Computed values

formula; system; theory; remark; 0/-1 trap level above the valence band edge of amorphous Al2O3 [eV]; energy from the 0/-1 transition level up to the amorphous Al2O3 CBM [eV]; 0/-1 trap level above the valence band edge of amorphous SiO2 [eV]; energy from the 0/-1 transition level up to the amorphous SiO2 CBM [eV]
O vacancy in the vicinity of the a-SiO2/a-Al2O3 interface; 5.2 Å into the amorphous Al2O3 from interface 1, at a site bonded to 4 Al; HSE06 hybrid DFT; "one site in one model; a metastable level; the glass itself may hold the carrier; this method missed its lab check"; 5.33; 0.10; 5.85; 1.62